{"formula": "α-cristobalite SiO2(101) with 4.9 OCH3 per nm²", "case": "recoil ejection of CH3 from the surface, CH3 launched as a whole with 6.186 eV along the outward normal, its C having 1 bond to surface O and lying 1.02 Å below the outermost atom, 1.63 nm² surface cell, T = 0 K, single trajectory", "xc": "r2SCAN molecular dynamics", "potential energy change ΔV at 6.09 fs along the trajectory [eV]": 1.21, "potential energy change ΔV at 13.88 fs along the trajectory [eV]": 2.59, "potential energy change ΔV at 23.36 fs along the trajectory [eV]": 3.79, "potential energy change ΔV at 38.75 fs along the trajectory [eV]": 4.60, "potential energy change ΔV at 65.75 fs along the trajectory [eV]": 4.92, "potential energy change ΔV at 109.25 fs along the trajectory [eV]": 4.79}
{"formula": "graphite cut parallel to the (0001) plane", "case": "one impact of a neutral 36 eV Ar atom, incidence along the surface normal, impact parameters of 0.08 Å and 1.36 Å with respect to two first-layer C atoms, surface temperature 0 K, depth counted downward from the top host atom", "xc": "r2SCAN molecular dynamics", "remark": "one trajectory, not a mean", "potential energy change ΔV at 1 fs along the trajectory [eV]": -0.03, "potential energy change ΔV at 5.9 fs along the trajectory [eV]": 0.20, "potential energy change ΔV at 10.9 fs along the trajectory [eV]": 2.28, "potential energy change ΔV at 16.2 fs along the trajectory [eV]": 10.63, "potential energy change ΔV at 21.7 fs along the trajectory [eV]": 18.36, "potential energy change ΔV at 24.6 fs along the trajectory [eV]": 18.34}
{"formula": "Pt(111) without adsorbates", "case": "one impact of a neutral 14.3 eV Xe atom, angle to normal: 45°, impact parameters: 1.72 Å and 1.99 Å (two top-layer Pt atoms), slab temperature: 0 K, depth origin: topmost host atom, positive downward", "xc": "r2SCAN molecular dynamics", "remark": "one trajectory, not a mean", "potential energy change ΔV at 80.5 fs along the trajectory [eV]": 3.75, "potential energy change ΔV at 90.9 fs along the trajectory [eV]": 3.24, "potential energy change ΔV at 127.8 fs along the trajectory [eV]": 3.67, "potential energy change ΔV at 164.5 fs along the trajectory [eV]": 2.93, "potential energy change ΔV at 218 fs along the trajectory [eV]": 3.11, "potential energy change ΔV at 253.7 fs along the trajectory [eV]": 3.06}
{"formula": "Si(100)-(2×1), with one H on each dimer atom, then modified (H replaced by Cl: 5.1 per nm²)", "case": "recoil ejection of SiCl from the surface, kick along the outward normal to the group SiCl as a whole, which has 3 Si-Si bonds to the surface and whose Si lies 1.93 Å below the highest atom, 1.18 nm² cell at 0 K, one trajectory after a recoil of 9.554 eV", "xc": "r2SCAN molecular dynamics", "potential energy change ΔV at 121.74 fs along the trajectory [eV]": 7.13, "potential energy change ΔV at 161.34 fs along the trajectory [eV]": 7.24}
{"formula": "fluorinated (-111) facet of m-HfO2 carrying 18.3 F per nm²", "case": "one impact of a neutral 50 eV Ar atom, θ = 0° from the surface normal, impact parameter b = 1.14 Å (F, height 1.0 Å) and 1.30 Å (Hf, depth 0.5 Å), T_slab = 0 K, depth = 0 at the topmost host atom, negative above", "xc": "r2SCAN molecular dynamics", "remark": "one trajectory, not a mean", "potential energy change ΔV at 0.6 fs along the trajectory [eV]": -0.02, "potential energy change ΔV at 4.6 fs along the trajectory [eV]": 0.07, "potential energy change ΔV at 8.7 fs along the trajectory [eV]": 0.99, "potential energy change ΔV at 12.9 fs along the trajectory [eV]": 5.47, "potential energy change ΔV at 17.4 fs along the trajectory [eV]": 9.30, "potential energy change ΔV at 22.4 fs along the trajectory [eV]": 11.45}
{"formula": "bare Si0.5Ge0.5(100), with buckled dimers (p(2×2))", "case": "recoil ejection of Ge from the surface, kick 25° from the outward normal at a random open azimuth to the Ge atom, which has 2 Ge-Ge and 1 Ge-Si bonds to the surface and is outermost, 1.22 nm² cell at 0 K, one trajectory after a recoil of 6.7 eV", "xc": "r2SCAN molecular dynamics", "potential energy change ΔV at 13.9 fs along the trajectory [eV]": 0.83, "potential energy change ΔV at 28.49 fs along the trajectory [eV]": 2.31, "potential energy change ΔV at 49.69 fs along the trajectory [eV]": 3.86, "potential energy change ΔV at 76.74 fs along the trajectory [eV]": 4.83, "potential energy change ΔV at 108.53 fs along the trajectory [eV]": 5.44, "potential energy change ΔV at 160.21 fs along the trajectory [eV]": 5.85}
{"formula": "ruthenium (0001) (clean starting surface, added chlorine coverage 7.9 nm⁻²)", "case": "recoil ejection of Cl from the surface, outermost Cl atom with 3 Cl-Ru bonds to the surface, 3.513 eV recoil along the outward surface normal, 0.76 nm² cell, 0 K, single trajectory", "xc": "r2SCAN molecular dynamics", "potential energy change ΔV at 13.79 fs along the trajectory [eV]": 0.75, "potential energy change ΔV at 26.2 fs along the trajectory [eV]": 1.48, "potential energy change ΔV at 44.26 fs along the trajectory [eV]": 2.12, "potential energy change ΔV at 66.78 fs along the trajectory [eV]": 2.53, "potential energy change ΔV at 88.73 fs along the trajectory [eV]": 2.70}
{"formula": "p(2×2) asymmetric-dimer model of clean Ge(100)", "case": "one impact of a neutral 25 eV Ar atom, incident along the normal, on a line that passes 0.78 Å from Ge 3.0 Å below the top and 1.28 Å from Ge 4.4 Å below the top, slab at 0 K, depths below the host's highest atom, negative above it", "xc": "r2SCAN molecular dynamics", "remark": "one trajectory, not a mean", "potential energy change ΔV at 1.2 fs along the trajectory [eV]": -0.03, "potential energy change ΔV at 7.1 fs along the trajectory [eV]": -0.01, "potential energy change ΔV at 13 fs along the trajectory [eV]": 0.15, "potential energy change ΔV at 19 fs along the trajectory [eV]": 0.73, "potential energy change ΔV at 25 fs along the trajectory [eV]": 2.48, "potential energy change ΔV at 31.5 fs along the trajectory [eV]": 6.55}
{"formula": "Cu(111) without adsorbates", "case": "one impact of a neutral 5 eV Cl atom, perpendicular incidence, nominal impact point 0.1 Å from the topmost Cu, incidence axis 0.10 Å from Cu in the top layer and 1.36 Å from Cu 2.1 Å below that layer, Ts = 0 K, depth zero at the host's topmost atom and increasing into the bulk", "xc": "r2SCAN molecular dynamics", "remark": "the total energy wasn't well conserved; one trajectory, not a mean", "potential energy change ΔV at 102.3 fs along the trajectory [eV]": 1.69, "potential energy change ΔV at 142.5 fs along the trajectory [eV]": 1.79, "potential energy change ΔV at 172.9 fs along the trajectory [eV]": 0.26, "potential energy change ΔV at 198.4 fs along the trajectory [eV]": -0.44, "potential energy change ΔV at 242.8 fs along the trajectory [eV]": 0.55, "potential energy change ΔV at 283 fs along the trajectory [eV]": -0.14}
{"formula": "bare α-Al2O3(0001)", "case": "recoil ejection of Al from the surface, T = 0 K, cell area A = 1.37 nm², E_recoil = 25.2 eV, outward and ⊥ surface, Al bound to 6 substrate O atoms, height −1.01 Å relative to the topmost atom, single trajectory", "xc": "r2SCAN molecular dynamics", "potential energy change ΔV at 34.21 fs along the trajectory [eV]": 13.78, "potential energy change ΔV at 40.36 fs along the trajectory [eV]": 15.10, "potential energy change ΔV at 48.51 fs along the trajectory [eV]": 16.46, "potential energy change ΔV at 56.12 fs along the trajectory [eV]": 17.15, "potential energy change ΔV at 66.42 fs along the trajectory [eV]": 18.57, "potential energy change ΔV at 78.17 fs along the trajectory [eV]": 20.10}
{"formula": "initially bare TiN(100), then modified (N replaced by 2 O: 1.4 per nm²)", "case": "recoil ejection of TiO from the surface, kick along the outward normal to the group TiO as a whole, which has 4 Ti-N and 1 Ti-O bonds to the surface and whose Ti lies 1.65 Å below the highest atom, 0.71 nm² cell at 0 K, one trajectory after a recoil of 7.51 eV", "xc": "r2SCAN molecular dynamics", "potential energy change ΔV at 12.66 fs along the trajectory [eV]": 1.10, "potential energy change ΔV at 23.31 fs along the trajectory [eV]": 2.62, "potential energy change ΔV at 39 fs along the trajectory [eV]": 4.34, "potential energy change ΔV at 58.65 fs along the trajectory [eV]": 5.61, "potential energy change ΔV at 86.72 fs along the trajectory [eV]": 6.36, "potential energy change ΔV at 123.21 fs along the trajectory [eV]": 6.51}
{"formula": "Ag(111) without adsorbates", "case": "recoil ejection of Ag from the surface, primary knock-on atom: outermost Ag with 9 Ag–Ag bonds to the surface, 3.86 eV along the outward normal, 0.86 nm² simulation cell, 0 K, one trajectory", "xc": "r2SCAN molecular dynamics", "potential energy change ΔV at 21.95 fs along the trajectory [eV]": 0.25, "potential energy change ΔV at 39.99 fs along the trajectory [eV]": 0.59, "potential energy change ΔV at 63.16 fs along the trajectory [eV]": 1.12, "potential energy change ΔV at 89.05 fs along the trajectory [eV]": 1.74, "potential energy change ΔV at 113.88 fs along the trajectory [eV]": 2.27, "potential energy change ΔV at 148.77 fs along the trajectory [eV]": 2.84}
{"formula": "W(100) without adsorbates", "case": "one impact of a neutral 8 eV He atom, incidence along the surface normal, impact parameters of 1.87 Å and 1.94 Å with respect to two first-layer W atoms, surface temperature 0 K, depth counted downward from the top host atom", "xc": "r2SCAN molecular dynamics", "remark": "one trajectory, not a mean", "potential energy change ΔV at 0.7 fs along the trajectory [eV]": 0.08, "potential energy change ΔV at 4 fs along the trajectory [eV]": 0.29, "potential energy change ΔV at 7.4 fs along the trajectory [eV]": 0.81, "potential energy change ΔV at 11 fs along the trajectory [eV]": 1.92, "potential energy change ΔV at 15.1 fs along the trajectory [eV]": 3.83, "potential energy change ΔV at 21.1 fs along the trajectory [eV]": 7.55}
{"formula": "β-Si3N4(10-10) with 4.5 NH2 and 4.5 NH per nm²", "case": "recoil ejection of NH2 from the surface, kick along the outward normal to the group NH2 as a whole, which has 1 N-Si bond to the surface and whose N lies 0.52 Å below the highest atom, 1.32 nm² cell at 0 K, one trajectory after a recoil of 5.418 eV", "xc": "r2SCAN molecular dynamics", "potential energy change ΔV at 7.01 fs along the trajectory [eV]": 1.52, "potential energy change ΔV at 15.56 fs along the trajectory [eV]": 2.99, "potential energy change ΔV at 27.56 fs along the trajectory [eV]": 4.06, "potential energy change ΔV at 42.56 fs along the trajectory [eV]": 4.52, "potential energy change ΔV at 60.56 fs along the trajectory [eV]": 4.69}